Computed values

orthorhombic BaF6PbSr [Imm2, no. 44] / r2SCAN / hole effective mass (harmonic mean over directions): 3.122 m_0 / Voigt–Reuss–Hill shear modulus: 27.18 GPa / Young's modulus E in the Hill approximation: 72.30 GPa / mixing energy relative to Ba2PbF6 and Sr2PbF6 in the Immm structure: 5.597 meV per atom / Hill-averaged Poisson ratio: 0.330 / isotropic aggregate V_P: 4.340 km s⁻¹
Li2RaSiS4 [I-42m] / r2SCAN / lattice parameter a: 6.649 Å / c: 8.285 Å / mass density: 3.593 g/cm³ / mean nearest-neighbour distance: 2.378 Å / minimum distance between any two atoms: 2.133 Å
orthorhombic NiZn6 [Cmcm, no. 63], neutral zinc vacancy (V_Zn) (next to 2 Ni and 7 Zn), 28-site supercell / LDA / density of electronic states g(E) within roughly 0.4 eV on either side of the Fermi level: 0.316 states/eV per atom
RuIr6Ga [P4/mmm], neutral Ru vacancy, 32-atom cell, from the pure elements / r²SCAN+D3(BJ)+SOC / E_f: 2.75 eV
trigonal LiLuSTe [P3m1, no. 156] / PBEsol / hole effective mass (harmonic mean over directions): 0.322 m_0 / Voigt–Reuss–Hill shear modulus: 15.45 GPa / Young's modulus E in the Hill approximation: 41.39 GPa / elastic tensor component C11: 86.14 GPa / elastic tensor component C12: 28.53 GPa
A15 IrTi3 [Pm-3n, no. 223], rhenium on the iridium site (Re_Ir), 1-in-8 replacement / optB88-vdW / density of electronic states g(E) within roughly 0.4 eV on either side of the Fermi level: 1.405 states/eV per atom
HfS3Se3Zr2, two-dimensional crystal / mTASK (remark: doubtful) / ionization potential (IP): 6.22 eV
Hf2TaAu [P4/mmm], neutral Ta-on-Hf antisite, 32-atom cell / r²SCAN+rVV10+SOC / density of electronic states g(E) within roughly 0.4 eV on either side of the Fermi level: 0.828 states/eV per atom
scrutinyite (O2Pb), (010) slab, 8.9 Å thick / r2SCAN / ionization potential (IP): 7.61 eV
monoclinic GeHg2Te4 [C2, no. 5] / PBEsol / mean atomic volume: 31.7 Å³/atom
Pt3Ni7 [Pmm2], (110) surface, 8.4 Å film / HSE06 (remark: doubtful: the cells may be in different spin or electronic states, so their differences needn't come from the stated change) / work function: 4.62 eV
VRuCoGa [F-43m] / MS-B86bl / density of electronic states g(E) within roughly 0.2 eV on either side of the Fermi level: 0.555 states/eV per atom / mean Fermi velocity ⟨v_F⟩: 2.391 10⁵ m/s / degree of spin polarisation around E_F: 96.85 % / largest local magnetic moment (spin contribution): 1.065 Bohr magnetons
cubic Fe4MnTi [F-43m, no. 216], niobium on the titanium site (Nb_Ti), 1-in-4 replacement / PET-OMat-S (machine-learned potential) / energy of substitution: 0.41 eV
orthorhombic MoSiTa [Ima2, no. 46], (010) slab, 12.0 Å thick / r²SCAN+SOC / density of electronic states g(E) within roughly 0.2 eV on either side of the Fermi level: 0.723 states/eV per atom
rhombohedral Al5NiTi [R3m, no. 160], cadmium on the aluminum site (Cd_Al) (site 5 of 5), 1-in-20 replacement / PET-MAD-S 1.6 (machine-learned potential) / energy of substitution: 0.79 eV
monoclinic Ni2SSe3 [C2/m, no. 12], two-dimensional crystal, 1L / r²SCAN+D3(BJ) / cleavage energy: 0.53 J m⁻²
trigonal Li14N6O3P2 [P-3, no. 147], neutral oxygen self-interstitial (O_i), 25-atom cell, chemical potentials of the pure elements / MACE-MPA-0 (machine-learned potential) / E_f: -0.36 eV
trigonal BiF6Fr2 [P-3m1, no. 164] / PET-MAD-S 1.6 (machine-learned potential) / Voigt–Reuss–Hill shear modulus: 22.98 GPa / Young's modulus E in the Hill approximation: 60.48 GPa / elastic tensor component C11: 77.70 GPa / elastic tensor component C12: 40.77 GPa / elastic tensor component C13: 41.97 GPa / elastic tensor component C33: 89.18 GPa
hexagonal Ge4HfNi6 [P-6m2, no. 187] / PBEsol / density of electronic states g(E) within roughly 0.4 eV on either side of the Fermi level: 0.505 states/eV per atom
tetragonal Cu4La5Zn [P4/mmm, no. 123], (101) slab, 10.6 Å thick / HSE06 / theoretical band gap: 0.00 eV
orthorhombic Ge2La3Pt4Si2 [Immm, no. 71] / MACE-MPA-0 (machine-learned potential) / mean atomic volume: 21.1 Å³/atom
monoclinic InMgSc2 [C2/m, no. 12] / PBEsol / bulk modulus: 64 GPa
trigonal F6InVZn [P312, no. 149], (11-20) slab, 5.3 Å thick / PBEsol / surface energy σ: 0.28 J m⁻²
PbSeTeZn, two-dimensional crystal / HSE06 (remark: doubtful) / electron affinity χ: 4.08 eV